Simulation summary

TiGeSn2S4Se4 (space group #1) by r2SCAN+D3(BJ) -> mean interatomic distance between titanium and its 6 nearest neighbouring atoms 2.539 Å
SnTiMoS<sub>5</sub>Se (space group Cm) by r2SCAN+rVV10 -> mean interatomic distance between titanium and its 6 nearest neighbouring atoms 2.444 Å, mean interatomic distance between molybdenum and its 6 nearest neighbouring atoms 2.451 Å
TiGeSi2O8 (space group Immm) by r²SCAN -> mean interatomic distance between titanium and its 6 nearest neighbouring atoms 1.926 Å